Simulation summary

formula & space group & theory & V/N [Å^3/atom] \\
\hline
TaPt & Cmcm & HSE & 16.5 \\
rhombohedral In2Au3Sb5 & R3m, no. 160 & HISS & 30.8 \\